Computed values

MoSi(001) (space group P213), 9.7 Å film; DFT-r2SCAN; D(E) averaged from about 0.2 eV below to about 0.2 eV above E_F: 0.666 states/eV per atom
face-centered cubic Au(111), 7.1 Å film; PW91; D(E) averaged from about 0.2 eV below to about 0.2 eV above E_F: 0.315 states/eV per atom
PtNiGeSi (space group Pmn21), (100) surface, 7.0 Å film; DFT-PBEsol; D(E) averaged from about 0.2 eV below to about 0.2 eV above E_F: 0.467 states/eV per atom
fluorite-type PtAl2 (space group Fm-3m); DFT-PBE; D(E) averaged from about 0.2 eV below to about 0.2 eV above E_F: 0.398 states/eV per atom; Fermi velocity averaged over the Fermi surface: 9.858 10⁵ m/s
Ge3C(11-20) (space group R3m), 5.4 Å film; DFT-PBEsol; D(E) averaged from about 0.2 eV below to about 0.2 eV above E_F: 0.435 states/eV per atom
Ga, (0001) surface slab, about 12 Å thick, with Al for the outermost Ga; r2SCAN+D4 (remark: doubtful); D(E) averaged from about 0.2 eV below to about 0.2 eV above E_F: 0.399 states/eV per atom
SbNbS4 (space group P2/m); DFT-PBE; D(E) averaged from about 0.2 eV below to about 0.2 eV above E_F: 0.194 states/eV per atom
beta-Sn (space group I41/amd); PBE+SOC; D(E) averaged from about 0.2 eV below to about 0.2 eV above E_F: 0.434 states/eV per atom; Fermi velocity averaged over the Fermi surface: 13.31 10⁵ m/s
InGa(110) (space group Pm-3m), 7.5 Å film; DFT (LDA); D(E) averaged from about 0.2 eV below to about 0.2 eV above E_F: 0.466 states/eV per atom
tetragonal BaFe2As2 (space group I4/mmm); DFT-PBEsol; D(E) averaged from about 0.2 eV below to about 0.2 eV above E_F: 0.663 states/eV per atom
Ti2SiGe(010) (space group P-6m2), 5.2 Å film; DFT-PBEsol; D(E) averaged from about 0.2 eV below to about 0.2 eV above E_F: 0.915 states/eV per atom
Co (space group Fm-3m), (110) surface, 5.0 Å film; r2SCAN+rVV10; D(E) averaged from about 0.2 eV below to about 0.2 eV above E_F: 1.045 states/eV per atom; spin polarization near the Fermi level: -71.39 %; largest local spin magnetic moment μ_spin: 2.064 μB